Simulation summary

Within r²SCAN + transition-state theory, oxygen vacancy in amorphous InGaZnO4 (cooling rate 270 K/ps) (independent structural model 3 with 168 atoms) (remark: a learned potential made the glass; not checked against measurements; corrected for the glass's own relaxation) is found to have a log10 of the defect diffusion coefficient in cm²/s for charge state +2 at 100 °C of -20.4, a log10 of the defect diffusion coefficient in cm²/s for charge state +2 at 200 °C of -16.5, a log10 of the defect diffusion coefficient in cm²/s for charge state +2 at 300 °C of -13.9 and a log10 of the defect diffusion coefficient in cm²/s for charge state +2 at 400 °C of -12.2.